Computed values

Task: estimate the r2SCAN meta-GGA result for an O atom (bonded to 1 In and 2 Ga; to 2 In and 2 Ga without the defect; 2.60 Å from the defect) at interstitial H (charge +1; as a hydroxyl; nearest metals Zn at 2.4 Å, Zn at 2.5 Å, Zn at 2.6 Å, Ga at 2.6 Å and In at 2.6 Å) in amorphous InGaZnO4 (cooled at 270 K/ps) (remark: such values missed their lab check; a learned potential made the glass).
Answer: quadrupole coupling C_Q of ¹⁷O 4.63 MHz and field-gradient asymmetry η 0.45